r2SCAN on HSE06 geometries predicts that Pt on Ga's site in zinc-blende GaAs (space group F-43m) (charge 0, spin 3/2, about Td symmetry, nucleus: As with 1 Pt at 2.44 Å and 3 Ga at 2.45 to 2.46 Å, 2.44 Å from the atom with the most spin, mean of 4 alike) (remark: the ground state is unsure) has a ⁷⁵As nuclear quadrupole coupling constant of 19.1 MHz and a net spin within the atom's Voronoi cell of 0.241 electrons.
HSE06 predicts that a pair made of an As substitutional on Ge and the Ge vacancy in rutile GeO2 (charge -2, spin 1/2, about C1 symmetry, nucleus: As with 6 O at 1.71 to 1.93 Å, part of the defect, 4.41 Å from the atom with the most spin) has a ⁷⁵As nuclear quadrupole coupling constant of 78.2 MHz, a η of 0.85 and a net spin within the atom's Voronoi cell of 0.000 electrons.
r2SCAN on HSE06 geometries gives As on Ge's site next to a vacancy of Ge in diamond-cubic Ge (space group Fd-3m) (at the measured lattice, charge 0, spin 1/2, about Cs symmetry, nucleus: As with 3 Ge at 2.48 Å, part of the defect, 3.62 Å from the atom with the most spin) (remark: probably depends on the cell's size; sensitive to the k-mesh) a ⁷⁵As nuclear quadrupole coupling constant of -71.0 MHz and a net spin within the atom's Voronoi cell of 0.004 electrons.
PBEsol on HSE06 geometries predicts that a pair made of an As substitutional on Si and a S substitutional on O in α-quartz SiO2 (charge 0, spin 1/2, about C1 symmetry, nucleus: As with 3 O at 1.75 to 1.79 Å and 1 S at 2.34 Å, part of the defect, 2.34 Å from the atom with the most spin) has a ⁷⁵As nuclear quadrupole coupling constant of -91.2 MHz and a net spin within the atom's Voronoi cell of 0.268 electrons.
HSE06 predicts that As on N's site next to P on N's site in wurtzite GaN (space group P63mc) (charge +1, spin 1/2, about C1 symmetry, nucleus: As with 4 Ga at 2.29 to 2.35 Å, part of the defect and with the most spin) has a ⁷⁵As nuclear quadrupole coupling constant of 169 MHz, a η of 0.21, a net spin within the atom's Voronoi cell of 0.302 electrons, an atomic s spin population ρ_s (PAW sphere) of 0.008 electrons, a spin-up minus spin-down p occupation in the atom's PAW sphere of 0.187 electrons and a d contribution to the site's PAW-sphere spin magnetisation of 0.003 electrons.
HSE06 gives As on Si's site next to Cl on C's site in 4H-SiC (space group P63mc) (4H polytype, charge -1, spin 1/2, on the hexagonal site of C and the hexagonal site of Si, about C1 symmetry, nucleus: As with 3 C at 1.91 Å and 3 Si at 2.52 to 2.53 Å, part of the defect, 4.18 Å from the atom with the most spin) a ⁷⁵As nuclear quadrupole coupling constant of -204 MHz, a η of 0.05 and a net spin within the atom's Voronoi cell of 0.000 electrons.
HSE06 predicts that a pair made of substitutional As and substitutional Be in cubic diamond (C) (charge 0, spin 1/2, about C3v symmetry, nucleus: As with 3 C at 1.80 Å and 1 Be at 1.89 Å, part of the defect and with the most spin) has a ⁷⁵As nuclear quadrupole coupling constant of -73.4 MHz, a η of 0.00, a net spin within the atom's Voronoi cell of 0.230 electrons, an atomic s spin population ρ_s (PAW sphere) of 0.067 electrons, a spin-up minus spin-down p occupation in the atom's PAW sphere of 0.173 electrons and a d contribution to the site's PAW-sphere spin magnetisation of -0.003 electrons.